Calculated properties

AlN(0001), with NH2 on three in four of the top Al atoms and NH3 on the rest, carrying the product of N-H* + MoO2(acac)2 → N-MoO(OH)(acac)2*, H2 adsorbed, 1.00 nm² cell, gas at 10 Pa by transition-state theory on rev-vdW-DF2//r²SCAN+rVV10 (remark: not checked against measurements; the polar slab has an unscreened field; the precursor's own reaction is doubtful; the reference surface relaxed to a lower form) -> log10(θ) at adsorption-desorption equilibrium for the intact molecule, 250 °C, reactions ignored -7.7